DFT results

PBEsol run on LaSn2Ta2 in #139, cell parameters taken from LaTa2Ge2 finished: average DOS within approximately ±0.2 eV of the Fermi level = 0.344 states/eV per atom